Formula; Symmetry; Functional; Remark; DOS within ~0.4 eV of EF [states/eV per atom]
MoSi; P2_13, cubic; r2SCAN meta-GGA; doubtful: the average over energy may be far from the value at the Fermi level itself, and can even change the other way; 0.607